GAM gives Ba$_{3}$PdO$_{4}$ (I4/mmm) (remark: doubtful) a hole mass (harmonic mean over directions) of 2.679 m_e. DFT (PBEsol) gives KNaSbH (P3m1) a hole mass (harmonic mean over directions) of 0.662 m_e, a shear modulus (Hill average) of 7.06 GPa, a Young's modulus (Hill average) of 18.32 GPa, an elastic constant C11 of 36.38 GPa and an elastic constant C12 of 14.03 GPa. DFT (LDA) predicts that SrAg$_{6}$F$_{8}$ (R$\bar{3}$) has a hole mass (harmonic mean over directions) of 4.118 m_e. hybrid DFT (HSE06) predicts that ZnCdHgSe2Te (Cm) has a hole mass (harmonic mean over directions) of 0.147 m_e and an energy of mixing from Cd2HgSe2Te and Zn2HgSe2Te in the P3m1 structure of 0.375 meV/atom. WC predicts that NaLi$_{3}$Te$_{2}$ (P$\bar{4}$m2) has a hole mass (harmonic mean over directions) of 0.536 m_e. DFT (r2SCAN) gives Mg$_{2}$CdTe$_{2}$Se (Cmc2$_{1}$) a hole mass (harmonic mean over directions) of 0.456 m_e, a highest zone-centre vibration of the computed cell of 273.5 cm⁻¹ and an energy of mixing from Mg2CdTe3 and Mg2CdSe3 in the Cmc21 structure of 17.75 meV/atom. DFT (r2SCAN) predicts that scandium arsenate (ScAsO$_{4}$) (Pbcn) has a hole mass (harmonic mean over directions) of 4.185 m_e and a highest zone-centre vibration of the computed cell of 861.6 cm⁻¹. DFT (r2SCAN) predicts that MgCd$_{2}$ZnO$_{4}$ (P3m1) has a hole mass (harmonic mean over directions) of 0.610 m_e.